| formula | symmetry | case | method | valence band maximum below the vacuum level [eV] |
|---|---|---|---|---|
| Bi2TeF4 | R-3m, rhombohedral | (10-17) face | r2SCAN | 5.40 |
| LuScO3 | R-3, rhombohedral | (01-12) face | r2SCAN+rVV10 | 5.19 |